Calculated properties

## scandium aluminate (ScAlO3) (R-3)
DFT-r2SCAN results
remark: without LO-TO splitting
highest zone-center phonon: 709 cm-1

## AsNbZr (P4/nmm)
DFT-PBEsol results
remark: without LO-TO splitting
highest zone-center phonon: 281 cm-1

## Y2SiSe (P4/mmm)
DFT-PBEsol results
remark: without LO-TO splitting
highest zone-center phonon: 286 cm-1

## NiAs-type titanium monosulfide, -2.4% biaxial strain in the (10-10) plane, other dimensions held
DFT-HSE06 results
remark: without LO-TO splitting
highest zone-center phonon: 393 cm-1

## Be2Zn2STe3 (P-4m2)
DFT-r2SCAN results
remark: without LO-TO splitting
highest zone-center phonon: 494 cm-1

## NSY2 (R3m)
DFT-HSE06 results
remark: without LO-TO splitting
highest zone-center phonon: 409 cm-1

## C2O6SrZn (R-3)
DFT-PBEsol results
remark: without LO-TO splitting
highest zone-center phonon: 1403 cm-1

## Ag7Co (I4/mmm), on the lattice of CoPd7
DFT-PBEsol results
remark: without LO-TO splitting
highest zone-center phonon: 252 cm-1